Computed values

- α-cristobalite SiO2(101) with a single-silanol surface concentration of 4.9 × 10¹⁴ cm⁻², reaction Sn-O-H* + SiCl4 → Sn-O-SiCl3* + HCl (next cycle's ligand exchange; following O-H* + SnCl4 → O-SnCl3* + HCl and then O-SnCl3* + H2O → O-SnCl2(OH)* + HCl and then O-SnCl2(OH)* + H2O → O-SnCl(OH)2* + HCl and then O-SnCl(OH)2* + H2O → O-Sn(OH)3* + HCl; the grafted Sn is bonded to one O and one OH of the surface), simulation box cross-sectional area: 1.63 nm2: r²SCAN+rVV10 (remark: the starting surface has a lower form; charges from the smooth valence density) Bader charge of the reacting O atom at the transition state -1.45 e, Bader charge of the reacting H atom at the transition state 0.67 e, Bader charge of the reacting Si atom at the transition state 2.92 e, Bader charge of the reacting Cl atom at the transition state -0.71 e